DFT results

| crystal | space group | theory | E_f [eV atom⁻¹] | expt. |
|---|---|---|---|---|
| CaAs | P63/mmc, hexagonal | r2SCAN+rVV10 | -1.26 | - |
| LuAl3C3 | P63/mmc, hexagonal | r2SCAN+rVV10 | -0.49 | - |
| V2B3 | Cmcm, orthorhombic | DFT-r2SCAN | -0.85 | formation enthalpy = -82.5 kcal/mol (298 K) |
| Ga4P4Se3S13 | P1, triclinic | r2SCAN+rVV10 | -0.48 | - |